Calculated properties

formula & symmetry & case & functional & remark & result \\
\hline
Hf$_{5}$NbIn$_{2}$ & I4/mmm & (1 0 0)-oriented surface, film 8.7 angstroms in thickness & HSE06 & - & average DOS within approximately ±0.2 eV of the Fermi level 0.805 states/eV per atom \\
MgSc$_{2}$Au$_{2}$ & P4/mbm & - & r2SCAN & - & average DOS within approximately ±0.2 eV of the Fermi level 0.757 states/eV per atom \\
Ta$_{4}$Mo & I4/mmm & (1 0 1)-oriented surface, film 9.5 angstroms in thickness & HSEsol & - & average DOS within approximately ±0.2 eV of the Fermi level 0.801 states/eV per atom \\
NbW$_{2}$Mo$_{8}$ & C2/m & (1 0 0)-oriented surface, film 16.8 angstroms in thickness & PBEsol & - & average DOS within approximately ±0.2 eV of the Fermi level 0.718 states/eV per atom \\
EuHg & Pm-3m & - & PBEsol & doubtful & average DOS within approximately ±0.2 eV of the Fermi level 1.637 states/eV per atom \\
EuCu$_{2}$Si$_{2}$ & I4/mmm & - & LDA (VWN) & - & average DOS within approximately ±0.2 eV of the Fermi level 1.026 states/eV per atom; near-E$_{F}$ spin polarization 68.63 %; largest atomic spin magnetic moment 6.535 μ_B \\
Sr$_{2}$Sn$_{2}$Bi & - & thin (110)-oriented layer, ca. 9 Å thick, in the ordered crystal's own setting, outermost Sn sites occupied by Cd & PBEsol & doubtful & average DOS within approximately ±0.2 eV of the Fermi level 0.603 states/eV per atom \\
HfRh$_{3}$Ge$_{2}$ & P6$_{3}$/mmc & (10$\bar{1}$0)-oriented surface, film 11.0 angstroms in thickness & mTASK & - & average DOS within approximately ±0.2 eV of the Fermi level 0.324 states/eV per atom \\
Rb$_{2}$AgNiF$_{6}$ & Fm$\bar{3}$m & - & optB88-vdW & - & average DOS within approximately ±0.2 eV of the Fermi level 0.165 states/eV per atom; near-E$_{F}$ spin polarization 99.62 %; largest atomic spin magnetic moment 1.030 μ_B \\
CrB-type HfAl & Cmcm & (110) surface, 6.2 Å film & r2SCAN & - & average DOS within approximately ±0.2 eV of the Fermi level 1.060 states/eV per atom \\
Pd$_{5}$S$_{2}$ & C2/c & (0 0 1)-oriented surface, film 10.7 angstroms in thickness & r2SCAN & - & average DOS within approximately ±0.2 eV of the Fermi level 0.410 states/eV per atom \\
PtInF6 & C2/m & - & MVS & doubtful: the average over energy may be far from the value at the Fermi level itself, and can even change the other way & average DOS within approximately ±0.2 eV of the Fermi level 0.639 states/eV per atom \\
La3AuGa2 & P4/mmm & - & PBEsol & - & average DOS within approximately ±0.2 eV of the Fermi level 0.872 states/eV per atom \\
Zr$_{2}$BN & Cmcm & (0 0 1)-oriented surface, film 8.0 angstroms in thickness & r2SCAN & - & average DOS within approximately ±0.2 eV of the Fermi level 0.555 states/eV per atom \\
HfTi2C2N & P3m1 & (11-20) surface, 7.8 Å film & r2SCAN & - & average DOS within approximately ±0.2 eV of the Fermi level 0.270 states/eV per atom \\
Mg2YNi & - & (001) film, about 12 Å thick (on the ordered crystal's own axes), with In for the outermost Mg & PBEsol & - & average DOS within approximately ±0.2 eV of the Fermi level 0.773 states/eV per atom \\